Within GGA-PBEsol, P substituting for S (site 1 of 2) in Cd7S4Se3 (space group R3) (1 in 8) is found to have a calculated ε(lowest unoccupied) − ε(highest occupied) of 0.000 eV.

A (110) slab of RhPt5Pd4 (space group #123) (film thickness 7.8 Å) was studied in r²SCAN+SOC (remark: doubtful: it includes the strain energy of another functional's geometry), where its surface energy equals 2.00 J m⁻².

Within r²SCAN+rVV10, a (100) slab of NbWMo2 (space group #71) (film thickness 9.5 Å) is found to have a surface energy of 4.00 J m⁻².

Within r²SCAN, Rb2AsOF5 (space group #107) is found to have an a-axis lattice constant of 5.904 angstrom and a c of 8.992 angstrom.

Within GGA-PBEsol, neutral Ir on the Cu site (Ir_Cu) in MgIrCuAl (space group #216) (vs. pure elements, 32 atoms/cell) (remark: doubtful) is found to have a defect formation enthalpy ΔH_f of -0.97 eV.

Within GGA-PBEsol, Mg2Y3 (space group P4/mmm) is found to have a mean density of states in a window of roughly ±0.4 eV centred on E_F of 1.187 states/eV per atom.

Within HSEsol, ordered Ba0.5Sr1.5Zn (space group #12) is found to have a calculated bandgap of 0.00 eV.

Within SCAN, a neutral Nb-on-Be antisite (12-fold site) in Be12Nb (space group I4/mmm) (52-atom cell, Nb-rich) (remark: doubtful: it includes the strain energy of another functional's geometry) is found to have a defect formation enthalpy ΔH_f of 3.59 eV.

A Co-for-Rh substitution (Co_Rh) in Mg3Rh3In (space group #166) (8.33% Co substitution) was studied in HSE, where its mean density of states in a window of roughly ±0.4 eV centred on E_F equals 0.245 states/eV per atom.

Within r²SCAN+D3(BJ), K2LaO6I (space group #225) (remark: doubtful: it includes the strain energy of another functional's geometry) is found to have a formation enthalpy of -2.02 eV per atom.

Experimentally, undoped Gd2O3 (Ia-3) has a band gap of 5.3 eV (approximate). Within HISS, N substituting for O (6-fold site) in hexagonal Gd2O3 (space group P-3m1) (1 in 18) (remark: doubtful) is found to have a calculated widest gap in the density of states around E_F of 3.149 eV.

Within TASK, a (100) slab of AlBN2 (space group #115) (film thickness 12.6 Å) is found to have an E_vac − E_CBM of 2.04 eV.

Within optB88-vdW, a vanadium-for-Nb substitution in Sr3Nb2O7 (space group #139) (site fraction 1/4) is found to have a mean density of states in a window of roughly ±0.4 eV centred on E_F of 0.229 states/eV per atom, a spin polarisation near the Fermi level of 6.69 %, a net spin magnetisation per cell of 2.466 μ_B and a largest on-site spin moment of 1.823 μ_B.

Within HSE, a (100) slab of WRh2Co (space group #40) (film thickness 8.5 Å) (remark: doubtful) is found to have a workfunction of 5.13 eV.

ZrTiSiGeTe2 (space group #25) was studied in LDA, where its atomic volume equals 19.8 Å³ per atom.

Nb2CoNi3 (space group P63/mmc) was studied in optPBE-vdW, where its mean density of states in a window of roughly ±0.4 eV centred on E_F equals 1.452 states/eV per atom, its spin polarisation near the Fermi level equals -0.85 % and its largest on-site spin moment equals 0.709 μ_B.

Within LDA, Rb2NaMnO4 (space group #11) (remark: doubtful) is found to have a calculated widest gap in the density of states around E_F of 1.798 eV.

Ti3Nb2C2N3 (space group #139) was studied in GGA-PBEsol, where its formation enthalpy equals -1.28 eV per atom.

A (001) slab of CrFe2Pd8 (space group #12) (film thickness 11.6 Å) was studied in r²SCAN+rVV10 (remark: not the ground state), where its mean density of states in a window of roughly ±0.2 eV centred on E_F equals 0.798 states/eV per atom, its spin polarisation near the Fermi level equals -6.46 % and its largest on-site spin moment equals 3.603 μ_B.

A B-for-C substitution (B_C) (next to 2 Ti and 4 Zr) in ZrTi2C3 (space group #139) (site fraction 1/15) was studied in LDA, where its mean density of states in a window of roughly ±0.4 eV centred on E_F equals 0.178 states/eV per atom.

A (010) slab of Ag2CdSiS3Te (space group #8) (film thickness 7.9 Å) was studied in GGA-PBEsol, where its E_vac − E_CBM equals 4.15 eV.

A neutral vacant Cr site (Va_Cr) in Hf2CrRh (space group #123) (vs. pure elements, 32 atoms/cell) was studied in GGA-PBEsol, where its defect formation enthalpy ΔH_f equals 1.36 eV.

Within HSE, a (100) slab of Ti2Pt (space group #139) (film thickness 11.0 Å) is found to have a calculated bandgap of 0.00 eV.

VMoPt4 (space group #47) was studied in r²SCAN, where its a-axis lattice constant equals 2.739 angstrom, its cell length b equals 3.900 angstrom, its c equals 8.318 angstrom, its mass density equals 17.33 g/cm^3, its average nearest-neighbour interatomic distance equals 2.713 angstrom and its mean separation ⟨d⟩ between vanadium and its 12 closest neighbors equals 2.742 angstrom.

Within HSE, the (10-10) surface of Ta4W2Mo3 (space group P-3m1) (15.6 Å film) is found to have a workfunction of 4.03 eV.

Within r²SCAN+D3(BJ)-ATM, a (11-20) slab of CuHfNS (space group #166) (film thickness 3.6 Å) is found to have an E_vac − E_CBM of 4.20 eV.

Within r²SCAN+rVV10, Sr2Pd4P3 (space group #119) is found to have a formation enthalpy of -0.97 eV per atom.

A (100) slab of AuAl (space group #140) (film thickness 13.1 Å) was studied in r²SCAN, where its average nearest-neighbour interatomic distance equals 2.531 angstrom, its slab thickness d between the centres of the outermost atoms equals 10.78 angstrom and its minimum atomic pair distance r_min equals 2.482 angstrom.

Within HSE, a neutral Ga vacancy (next to 2 Ga and 4 Zn) in Zn3Ga5 (space group R-3m) (32-atom cell, Ga-rich) (remark: doubtful: it includes the strain energy of another functional's geometry) is found to have a defect formation enthalpy ΔH_f of 0.18 eV.

Within HSE, the (10-10) surface of MgCdZnS3 (space group P63mc) (6.9 Å film) is found to have a calculated bandgap of 1.30 eV.

K4CdBr6 (space group #167) was studied in r²SCAN, where its a-axis lattice constant equals 12.76 angstrom and its c equals 15.67 angstrom.

Mo2WPt12 (space group #87) was studied in EAM (force field), where its atomic volume equals 15.4 Å³ per atom.